{"formula": "boron nitride", "sg": "F4̄3m", "case": "As dopant on a B site (As_B), q = +1, S = 1/2, n_def = 1 × 10²⁰ cm⁻³, no scattering by free electrons or holes", "xc": "r²SCAN + T-matrix and Boltzmann transport", "remark": "this method missed its lab check on dopants that give free carriers; the defect's scattering is probably a little low; leaves out scattering by the defect's spin or reorientation", "lattice thermal conductivity (LTC) at T = 200 K [W/(m K)]": 462, "lattice thermal conductivity (LTC) at T = 400 K [W/(m K)]": 268, "lattice thermal conductivity (LTC) at T = 600 K [W/(m K)]": 231}
{"formula": "sapphire (alumina)", "case": "H in an interstitial position (Hᵢ), q = -1, defect density 1×10²⁰ cm⁻³, without phonon-carrier scattering, orientational average", "xc": "r²SCAN + T-matrix and Boltzmann transport", "remark": "this method missed its lab check on dopants that give free carriers; the defect's scattering is probably a little low", "lattice thermal conductivity (LTC) at T = 200 K [W/(m K)]": 59.6, "lattice thermal conductivity (LTC) at T = 400 K [W/(m K)]": 24.2, "lattice thermal conductivity (LTC) at T = 600 K [W/(m K)]": 15.9}